compound; symmetry; case; theory; result; observed
Mn2N; Pnnm; -1% biaxial strain in the (001) plane; r²SCAN; "unit cell dimension a 4.337 Å; lattice constant b 4.874 Å; cell length c 2.801 Å; ρ_calc 6.949 g/cm³; average nearest-neighbour interatomic distance 1.953 Å; shortest N–neighbor distance in the first coordination shell 1.953 Å"; unstrained Mn2N (phase not stated): density = 6.572 g/cm³ (X-ray density)
Mo2In2C; P6_3/mmc, no. 194; +1% biaxial strain parallel to (0001); r²SCAN; "unit cell dimension a 3.187 Å; cell length c 19.21 Å; ρ_calc 8.522 g/cm³; average nearest-neighbour interatomic distance 2.414 Å; shortest In–neighbor distance in the first coordination shell 2.819 Å; longest In–X distance (X = first-shell neighbor) 3.187 Å"; -
Zn4Cu3; I4/mmm; -; r²SCAN; "unit cell dimension a 2.976 Å; cell length c 20.09 Å; ρ_calc 8.436 g/cm³; average nearest-neighbour interatomic distance 2.516 Å; shortest Cu–neighbor distance in the first coordination shell 2.502 Å; longest Cu–X distance (X = first-shell neighbor) 2.976 Å"; -
Ba6Bi3N2; I4/mmm, no. 139; uniaxial [110] strain of +2%; r²SCAN; "unit cell dimension a 5.437 Å; cell length c 28.37 Å; ρ_calc 5.859 g/cm³; average nearest-neighbour interatomic distance 2.905 Å; shortest Bi–neighbor distance in the first coordination shell 3.635 Å; longest Bi–X distance (X = first-shell neighbor) 4.336 Å"; -